Relaxed structures from a DFT study of Mn on Al's site at the Al core of the perfect 60° dislocation in AlAs (F-43m)

They can include metastable forms and reference structures, such as a clean host or a free molecule. Learned potentials proposed many of the starting structures, and made any amorphous part.

The defect in the dipole's cell (Al287As288Mn, charge -2, net moment 4 μB), relaxed in r2SCAN:
576
Lattice="18.933 -19.7561 -0.9002 22.6942 19.7561 0.4501 0 0 16.0645" pbc="T T T"
As 23.034 -3.702 -0.028
Al 18.338 -2.872 -0.033
Al 25.346 -2.847 -0.024
As 20.886 -6.991 0.145
Al 23.196 -6.164 0.114
As 16.095 -3.745 0.068
As 30.333 -3.454 0.118
As 20.655 -16.873 0.219
Al 23.029 -16.039 0.212
As 23.199 -13.569 0.234
Al 25.56 -12.774 0.24
As 25.618 -10.283 0.21
Al 20.937 -9.454 0.214
Al 27.962 -9.442 0.241
As 27.969 -6.929 0.168
Al 16.269 -6.189 0.222
Al 30.306 -5.997 0.222
Al 16.099 -16.06 0.296
As 16.274 -13.601 0.345
Al 18.578 -12.752 0.275
As 18.631 -10.292 0.27
Al 14.067 -9.49 0.4
As 14.012 -7.06 0.404
Al 11.626 -3.008 0.43
As 11.122 -0.627 0.355
As 11.783 -10.306 0.53
Al 32.831 -2.735 0.457
Al 9.462 -6.375 0.636
As 40.475 -0.441 0.607
As 7.141 -7.056 0.745
Al 35.798 0.472 0.72
As 9.452 -3.99 0.762
As 36.477 2.864 0.826
Al 5.162 -2.841 0.897
As 33.306 -0.304 0.862
Mn 30.63 0.703 0.898
Al 34.479 7.033 0.927
Al 32.155 3.924 0.999
As 32.172 6.336 1.032
As 5.738 -0.425 1.089
Al 8.18 0.341 1.087
Al 1.21 0.446 1.055
As 8.851 2.759 1.134
As 29.935 3.071 1.129
Al 29.844 10.285 1.124
Al 11.36 3.463 1.244
As 11.332 6.01 1.224
Al 27.58 7.1 1.202
As 13.676 9.452 1.233
As 27.537 9.524 1.221
Al 25.507 3.715 1.347
As 25.336 6.174 1.298
Al 13.667 6.934 1.29
As 20.686 9.446 1.33
Al 16.024 10.274 1.303
Al 22.995 10.287 1.306
As 23.047 12.749 1.338
As 16.093 12.758 1.304
Al 25.352 13.613 1.3
As 16.258 2.844 1.417
As 23.242 2.859 1.449
Al 18.573 3.683 1.445
As 18.418 6.151 1.361
Al 20.732 6.981 1.355
Al 18.45 13.568 1.351
As 18.653 16.031 1.41
As 25.532 16.068 1.382
Al 21.026 16.881 1.421
As 14.42 -0.524 1.521
As 28.46 -0.321 1.644
Al 16.667 0.391 1.619
As 21.372 -0.435 1.695
Al 23.647 0.416 1.671
As 19.526 -3.711 1.997
As 26.629 -3.652 2.02
Al 21.81 -2.873 1.95
Al 28.958 -2.704 2.043
As 24.406 -6.977 2.135
Al 19.708 -6.167 2.146
Al 14.92 -2.912 2.057
Al 19.538 -16.036 2.235
Al 22.047 -12.741 2.243
As 22.106 -10.273 2.224
Al 24.437 -9.452 2.209
As 17.426 -7.013 2.229
Al 26.734 -6.124 2.155
As 17.21 -16.903 2.278
As 19.719 -13.574 2.273
As 29.126 -10.325 2.265
Al 17.486 -9.465 2.284
As 31.485 -6.892 2.259
Al 15.169 -12.754 2.368
As 15.201 -10.31 2.394
Al 12.864 -6.264 2.428
Al 33.867 -6.132 2.402
As 12.742 -3.845 2.42
As 34.036 -3.657 2.436
Al 36.462 -2.864 2.52
Al 10.628 -9.536 2.558
As 10.605 -7.13 2.619
As 37.031 -0.441 2.609
Al 39.393 0.421 2.613
Al 6.052 -6.214 2.776
Al 8.445 -3.103 2.808
As 6.132 -3.778 2.882
Al 35.45 3.756 2.863
As 35.572 6.193 2.919
As 33.167 3.022 2.993
As 9.012 -0.73 3.111
As 2.287 -0.405 3.063
Al 4.668 0.443 3.094
Al 32.276 0.704 3.137
As 5.236 2.874 3.118
Al 7.672 3.63 3.139
Al 28.834 3.885 3.14
Al 31.019 7.103 3.053
As 30.995 9.517 3.111
As 7.786 6.122 3.154
As 28.732 6.311 3.175
Al 10.162 6.906 3.215
Al 12.512 10.338 3.222
Al 26.413 10.323 3.245
As 12.666 2.732 3.282
As 14.889 6.129 3.318
Al 24.19 6.999 3.31
As 17.197 9.444 3.32
As 24.13 9.457 3.306
Al 19.529 10.27 3.339
As 26.439 12.763 3.295
Al 13.133 0.266 3.429
As 26.647 2.887 3.352
Al 14.998 3.642 3.388
Al 22.073 3.697 3.442
As 21.9 6.158 3.366
Al 17.223 6.966 3.358
As 19.593 12.738 3.359
Al 21.923 13.581 3.356
As 22.126 16.041 3.423
Al 24.463 16.919 3.404
As 19.783 2.86 3.473
Al 27.161 0.459 3.573
As 17.895 -0.437 3.671
As 24.885 -0.417 3.691
Al 20.172 0.412 3.667
As 23.037 -3.698 3.987
Al 18.339 -2.87 3.982
Al 25.351 -2.848 3.979
Al 23.2 -6.16 4.128
As 16.096 -3.743 4.084
As 30.387 -3.414 4.12
As 20.656 -16.871 4.236
Al 23.03 -16.037 4.228
As 23.202 -13.566 4.25
As 25.624 -10.276 4.226
Al 20.94 -9.45 4.23
As 20.889 -6.987 4.161
As 27.984 -6.913 4.182
Al 16.27 -6.187 4.237
Al 30.324 -5.965 4.236
Al 16.122 -16.055 4.302
Al 25.563 -12.769 4.256
Al 18.587 -12.748 4.289
As 18.635 -10.288 4.286
Al 27.968 -9.43 4.256
As 16.287 -13.597 4.358
Al 14.067 -9.487 4.416
As 14.013 -7.058 4.42
Al 11.624 -3.008 4.447
As 11.12 -0.627 4.372
As 11.782 -10.298 4.547
Al 32.946 -2.747 4.453
As 40.462 -0.431 4.629
Al 9.46 -6.376 4.652
As 33.76 -0.414 4.725
Al 36.054 0.41 4.667
As 7.14 -7.059 4.762
As 9.45 -3.991 4.779
As 36.524 2.848 4.826
Al 5.161 -2.84 4.915
Al 34.476 7.044 4.942
Al 32.145 3.971 5.003
As 5.738 -0.424 5.107
Al 8.18 0.341 5.104
Al 1.203 0.449 5.075
As 32.16 6.374 5.051
Al 29.844 10.281 5.141
Al 30.462 0.802 5.199
As 8.852 2.759 5.15
As 29.89 3.168 5.163
As 11.333 6.011 5.24
Al 27.595 7.074 5.204
As 13.676 9.454 5.248
As 27.542 9.504 5.234
Al 11.36 3.464 5.26
Al 25.497 3.723 5.348
As 25.339 6.177 5.312
Al 13.667 6.935 5.306
As 20.686 9.446 5.347
Al 16.024 10.279 5.319
Al 22.995 10.287 5.321
As 16.088 12.764 5.321
Al 25.351 13.614 5.318
As 16.258 2.844 5.432
As 18.419 6.151 5.377
Al 20.733 6.981 5.37
As 23.047 12.749 5.355
Al 18.446 13.574 5.368
As 18.649 16.04 5.429
As 25.531 16.07 5.399
Al 21.023 16.888 5.439
As 14.419 -0.524 5.537
As 23.241 2.857 5.46
Al 18.574 3.683 5.46
As 28.352 -0.337 5.638
Al 16.666 0.391 5.634
As 21.392 -0.432 5.706
Al 23.674 0.416 5.668
As 19.529 -3.708 6.013
As 26.642 -3.643 6.029
Al 21.813 -2.872 5.964
Al 28.985 -2.716 6.037
As 24.412 -6.971 6.15
Al 14.92 -2.913 6.072
As 22.11 -10.269 6.239
Al 24.44 -9.447 6.225
As 17.428 -7.01 6.245
Al 19.71 -6.164 6.161
Al 26.741 -6.118 6.166
As 17.217 -16.901 6.297
Al 19.542 -16.034 6.254
As 19.723 -13.573 6.289
Al 22.05 -12.738 6.259
As 29.126 -10.323 6.28
Al 17.489 -9.462 6.299
As 31.485 -6.889 6.274
Al 15.178 -12.749 6.379
As 15.204 -10.306 6.408
Al 12.863 -6.265 6.444
Al 33.868 -6.138 6.431
As 12.742 -3.845 6.436
As 34.04 -3.667 6.483
Al 36.465 -2.861 6.546
Al 10.628 -9.536 6.575
As 10.604 -7.13 6.636
Al 32.579 0.637 6.647
As 37.066 -0.447 6.692
Al 39.413 0.419 6.67
Al 6.051 -6.216 6.793
Al 8.444 -3.104 6.824
Al 35.476 3.761 6.845
As 6.13 -3.779 6.899
As 35.584 6.198 6.923
As 33.198 3.021 6.954
As 9.01 -0.73 7.129
As 2.283 -0.403 7.082
Al 4.665 0.445 7.111
As 5.236 2.875 7.135
Al 31.019 7.109 7.082
As 30.994 9.521 7.135
Al 7.672 3.631 7.155
Al 28.783 3.904 7.173
As 7.786 6.123 7.17
As 28.729 6.323 7.214
Al 10.162 6.907 7.23
Al 12.512 10.34 7.237
As 12.667 2.732 7.299
As 14.889 6.129 7.334
Al 24.191 6.999 7.326
As 17.197 9.445 7.336
As 24.131 9.456 7.322
Al 26.416 10.314 7.257
As 26.44 12.757 7.31
Al 13.133 0.266 7.445
As 26.611 2.906 7.381
Al 14.999 3.642 7.404
As 21.901 6.157 7.382
Al 17.223 6.967 7.374
Al 19.528 10.272 7.355
As 19.591 12.74 7.375
Al 21.921 13.583 7.372
As 22.124 16.044 7.44
Al 24.461 16.922 7.42
As 19.783 2.859 7.488
Al 22.072 3.696 7.457
Al 27.134 0.5 7.598
As 17.898 -0.438 7.683
As 24.881 -0.419 7.717
Al 20.176 0.411 7.676
As 23.04 -3.698 8.002
Al 18.339 -2.871 7.998
Al 25.355 -2.853 7.991
Al 23.202 -6.161 8.143
As 16.096 -3.745 8.1
As 30.363 -3.422 8.141
Al 23.031 -16.036 8.247
As 25.623 -10.277 8.242
Al 20.941 -9.451 8.246
As 20.89 -6.987 8.177
As 27.979 -6.917 8.197
As 20.659 -16.871 8.256
Al 16.115 -16.059 8.314
As 23.202 -13.566 8.267
Al 25.563 -12.769 8.272
Al 18.585 -12.749 8.304
As 18.635 -10.289 8.302
Al 27.967 -9.434 8.271
Al 16.268 -6.189 8.253
Al 30.317 -5.976 8.251
As 16.283 -13.6 8.373
Al 14.065 -9.492 8.43
As 14.011 -7.062 8.435
As 11.119 -0.628 8.388
Al 11.625 -3.008 8.462
Al 32.896 -2.742 8.469
As 11.78 -10.309 8.56
Al 9.46 -6.377 8.669
As 40.482 -0.438 8.672
As 33.535 -0.339 8.696
Al 35.929 0.428 8.672
As 7.14 -7.058 8.78
As 9.451 -3.991 8.794
As 36.506 2.849 8.832
Al 5.158 -2.84 8.931
Al 34.479 7.03 8.949
Al 32.182 3.919 8.993
As 5.732 -0.423 9.125
Al 8.175 0.341 9.12
Al 1.214 0.449 9.104
As 32.167 6.33 9.059
As 8.85 2.759 9.167
As 29.906 3.151 9.17
Al 27.587 7.082 9.236
Al 29.843 10.283 9.163
Al 11.36 3.463 9.276
As 11.332 6.011 9.256
As 25.333 6.18 9.336
Al 13.667 6.934 9.321
As 13.676 9.453 9.263
As 27.54 9.509 9.256
Al 16.025 10.275 9.338
Al 22.995 10.288 9.338
As 16.092 12.758 9.344
Al 25.35 13.614 9.331
As 16.26 2.843 9.448
Al 25.48 3.728 9.393
As 18.419 6.152 9.393
Al 20.733 6.981 9.387
As 20.685 9.447 9.363
As 23.045 12.751 9.371
Al 18.449 13.571 9.389
As 25.528 16.071 9.415
As 23.229 2.856 9.483
Al 18.575 3.683 9.477
As 18.652 16.034 9.453
Al 21.024 16.885 9.461
As 14.421 -0.525 9.551
Al 16.67 0.39 9.648
As 21.38 -0.437 9.72
As 28.272 -0.374 9.692
Al 23.655 0.415 9.688
As 19.527 -3.711 10.028
Al 21.812 -2.875 9.98
Al 30.251 0.919 9.988
As 26.63 -3.653 10.05
Al 14.92 -2.914 10.088
Al 28.978 -2.756 10.083
Al 24.438 -9.452 10.241
As 24.407 -6.975 10.167
Al 19.709 -6.166 10.177
Al 26.736 -6.13 10.184
As 17.204 -16.904 10.311
Al 19.534 -16.037 10.27
As 19.719 -13.575 10.305
Al 22.047 -12.741 10.275
As 22.107 -10.272 10.256
As 29.125 -10.325 10.297
Al 17.488 -9.463 10.315
As 17.426 -7.012 10.261
As 31.484 -6.892 10.289
Al 15.179 -12.748 10.395
As 15.203 -10.306 10.424
Al 33.864 -6.131 10.441
Al 12.863 -6.267 10.46
As 12.741 -3.846 10.451
As 34.027 -3.653 10.489
Al 10.628 -9.54 10.59
Al 36.456 -2.863 10.562
As 10.604 -7.134 10.651
As 36.991 -0.435 10.686
Al 39.368 0.421 10.673
Al 6.051 -6.213 10.809
Al 8.446 -3.104 10.84
Al 32.624 0.678 10.773
As 6.132 -3.778 10.914
Al 35.497 3.769 10.862
As 35.583 6.202 10.941
As 33.212 3.047 10.99
As 9.013 -0.73 11.142
As 2.28 -0.404 11.112
Al 4.664 0.444 11.134
Al 31.03 7.089 11.092
As 30.997 9.505 11.146
As 5.234 2.874 11.154
Al 7.671 3.63 11.173
Al 28.796 3.899 11.222
As 7.785 6.122 11.187
As 28.733 6.316 11.234
Al 10.161 6.905 11.246
As 12.667 2.732 11.314
As 14.889 6.128 11.349
As 24.129 9.456 11.338
Al 12.512 10.337 11.252
Al 26.411 10.324 11.273
As 26.439 12.763 11.324
As 26.619 2.896 11.405
Al 14.999 3.641 11.419
As 21.898 6.155 11.399
Al 17.223 6.966 11.391
Al 24.187 6.999 11.35
As 17.197 9.445 11.355
Al 19.528 10.272 11.373
As 19.591 12.741 11.396
Al 21.921 13.582 11.391
Al 24.459 16.92 11.439
Al 13.135 0.266 11.46
As 19.782 2.858 11.508
Al 22.07 3.695 11.484
As 22.122 16.043 11.463
As 17.897 -0.439 11.7
As 24.828 -0.435 11.745
Al 20.174 0.41 11.697
Al 27.066 0.473 11.669
As 23.031 -3.706 12.02
Al 18.339 -2.872 12.014
Al 25.345 -2.863 12.019
As 16.096 -3.745 12.116
As 20.885 -6.992 12.193
As 27.973 -6.925 12.216
Al 23.196 -6.168 12.161
As 30.357 -3.444 12.168
As 20.645 -16.873 12.274
Al 16.113 -16.06 12.333
Al 23.023 -16.039 12.263
As 23.197 -13.569 12.283
Al 18.582 -12.752 12.321
Al 25.559 -12.774 12.289
As 18.632 -10.291 12.318
As 25.619 -10.282 12.259
Al 20.938 -9.454 12.262
Al 27.964 -9.441 12.288
Al 16.268 -6.19 12.269
Al 30.313 -5.994 12.27
As 16.281 -13.601 12.39
Al 14.064 -9.493 12.447
As 11.121 -0.628 12.403
As 14.01 -7.063 12.451
Al 11.625 -3.009 12.478
Al 32.883 -2.775 12.493
As 11.778 -10.31 12.577
Al 9.461 -6.377 12.684
As 40.425 -0.428 12.691
Al 35.921 0.423 12.714
As 7.142 -7.061 12.793
As 9.451 -3.992 12.81
As 33.533 -0.38 12.761
Al 5.162 -2.84 12.946
As 36.506 2.845 12.854
Al 32.168 3.912 13.038
Al 34.474 7.029 12.969
As 5.744 -0.425 13.139
Al 8.184 0.341 13.135
Al 1.182 0.449 13.121
As 32.163 6.325 13.082
As 8.853 2.759 13.182
As 29.914 3.109 13.209
Al 27.581 7.093 13.25
Al 29.846 10.279 13.174
Al 11.361 3.464 13.292
As 11.333 6.011 13.272
Al 13.668 6.934 13.337
As 13.676 9.453 13.279
As 27.538 9.518 13.265
Al 25.351 13.614 13.348
Al 25.501 3.719 13.433
As 18.418 6.149 13.41
As 25.335 6.175 13.352
Al 20.731 6.979 13.404
As 20.686 9.444 13.378
Al 16.023 10.282 13.354
Al 22.995 10.286 13.354
As 23.048 12.748 13.386
As 16.085 12.771 13.361
Al 18.444 13.578 13.407
As 25.534 16.068 13.429
As 16.258 2.843 13.465
As 23.24 2.858 13.504
Al 18.573 3.682 13.494
As 18.637 16.046 13.476
Al 21.012 16.888 13.479
As 14.42 -0.525 13.568
As 21.374 -0.436 13.744
As 28.255 -0.408 13.688
Al 16.668 0.39 13.665
Al 23.649 0.417 13.733
As 19.526 -3.711 14.045
Al 21.81 -2.874 14.001
As 26.618 -3.665 14.072
Al 14.921 -2.913 14.104
Al 28.96 -2.762 14.098
As 24.4 -6.982 14.184
Al 19.708 -6.167 14.194
Al 26.728 -6.137 14.204
As 17.188 -16.905 14.337
Al 19.524 -16.04 14.29
As 19.713 -13.578 14.324
Al 22.043 -12.745 14.292
As 22.103 -10.276 14.272
As 29.124 -10.327 14.314
Al 17.487 -9.463 14.331
Al 24.434 -9.457 14.258
As 17.426 -7.012 14.277
As 31.481 -6.898 14.308
Al 15.178 -12.748 14.412
As 15.202 -10.306 14.441
Al 30.084 0.98 14.386
Al 12.865 -6.265 14.476
Al 33.857 -6.126 14.467
As 12.742 -3.845 14.467
As 34.004 -3.643 14.531
Al 10.631 -9.537 14.607
Al 36.434 -2.858 14.59
As 10.606 -7.131 14.667
Al 39.324 0.424 14.713
Al 6.052 -6.214 14.823
As 36.914 -0.42 14.762
Al 32.595 0.676 14.795
As 6.133 -3.778 14.93
Al 8.447 -3.103 14.856
Al 35.494 3.775 14.882
As 33.218 3.04 15.019
As 35.583 6.206 14.958
As 2.289 -0.407 15.109
Al 4.669 0.443 15.141
Al 31.026 7.1 15.114
As 9.014 -0.73 15.159
As 5.235 2.874 15.166
Al 7.672 3.629 15.187
Al 28.832 3.94 15.247
As 7.785 6.121 15.202
As 28.725 6.353 15.244
As 31 9.515 15.162
As 12.667 2.732 15.33
Al 10.161 6.904 15.262
Al 12.511 10.333 15.269
Al 26.412 10.323 15.289
As 26.44 12.763 15.34
As 26.664 2.876 15.42
Al 14.998 3.641 15.436
As 14.889 6.128 15.366
As 21.899 6.157 15.415
Al 17.223 6.965 15.406
Al 24.189 7 15.364
As 17.197 9.443 15.367
As 24.13 9.457 15.354
Al 19.529 10.269 15.386
As 19.595 12.737 15.405
Al 21.924 13.579 15.403
Al 13.135 0.266 15.477
As 19.781 2.859 15.523
Al 22.071 3.696 15.499
As 22.128 16.039 15.469
Al 24.464 16.917 15.451
As 17.892 -0.439 15.718
Al 20.168 0.41 15.716
Al 27.143 0.428 15.723
As 24.854 -0.417 15.771
